First-principles data

(103) Ta2Re surface (I4/mmm) / r²SCAN / surface energy γ: 3.14 J m-2
(100) AcN surface (Fm-3m) / r2SCAN+rVV10 / surface energy γ: 0.68 J m-2
In4W6N9 (R3m) / r2SCAN+rVV10 / heat of formation: -0.47 eV/atom
KGaSb4Si2Se12 (P-42c) / HSE06 / calculated minimum vertical gap between the valence and conduction bands: 2.43 eV / bandgap calculated with spin–orbit coupling (SOC): 2.38 eV
NaSr7Al4Nb4O24 (P-43m) / r²SCAN / heat of formation: -3.17 eV/atom
AgBe2GaTe4 (I-42m) / HSE06+D3 / total magnetic moment per atom: 0.00 μB/atom
HfZrAu2 (P4mm), (001) surface, slab: large / the study of adsorption in BEEF-vdW (on RPBE's structures) / σ_BEEF-vdW(ΔE_ads(H)): 0.09 eV / σ(E_ads) of OH from the BEEF-vdW ensemble: 0.18 eV / Bayesian error estimate (BEEF-vdW) for the difference in hydrogen and OH adsorption energies: 0.22 eV
La9In3C2 (P-3m1) / r2SCAN+rVV10 (remark: the magnetic order is undecided) / largest local moment: 0.04 μB / net magnetization: 0.03 T / absolute value of the spin polarization at E_F: 5 %
Sr16AlHf7O32 (Pm) / PBE0 (remark: the magnetic order is undecided) / largest local moment: 0.54 μB / net magnetization: 0.01 T
(01-12) corundum-type Ti2O3 surface (R-3c) / PBEsol / vacuum work function: 3.08 eV [measured: Ti2O3 (R-3c): work function = 3.9 eV (single crystal, (10-12) face, UHV cleaved)]
BN (P63mc), (11-20) surface / r2SCAN+D4 / surface energy γ: 2.96 J m-2
BaPdS2 (Cmcm), neutral vacant S site, S-rich growth conditions / r²SCAN / formation energy E_f: 2.13 eV
GaNb7O12 (P-1) / r²SCAN / cell volume per atom: 13.3 Å³/atom
K2Dy2Cu4Sc2S9 (C2/m) / r²SCAN / optical dielectric constant calculated with r2SCAN: 7.04
NiCu2Be2 (P4/mmm) / r²SCAN / cell volume per atom: 9.6 Å³/atom
Zn5InGaO8 (P21/m) / r²SCAN / area-weighted mean surface energy from the Wulff construction: 0.66 J m-2 / relative area of the most exposed facet family in the Wulff construction: 59 % / flatness of the equilibrium crystal habit: 2.7 / elongation of the equilibrium crystal habit: 1.01 / particle sphericity from the Wulff construction: 0.74 / formation energy of a 5 nm nanoparticle: -1.672 eV/atom